Q: What does GGA-PBEsol give for grain boundary diffusion of H along the Σ3(111)[1-10] symmetric tilt boundary of fcc Rh (remark: the same calculation in r2SCAN missed its lab check)?
A: The activation energy for diffusion along [1-10] (including any defect formation energy) is 0.46 eV, the activation energy for diffusion along [11-2] (including any defect formation energy) is 0.46 eV, the activation energy in the easiest direction minus the bulk value is -0.03 eV and the difference between grain-boundary and bulk activation energies plus segregation energy (lowest-barrier direction) is -0.01 eV.

Q: What does r²SCAN give for aluminum volume diffusion in crystalline fcc copper (remark: this method missed its lab check)?
A: The Ea (diffusion, incl. any defect formation) is 1.88 eV.

Q: What does r²SCAN give for Al self-diffusion along the symmetric Σ5 [001] tilt boundary with (210) boundary plane in fcc Al (remark: this method missed its lab check)?
A: The activation energy for diffusion along [001] (including any defect formation energy) is 0.70 eV and the activation energy for diffusion along [1-20] (including any defect formation energy) is 0.80 eV.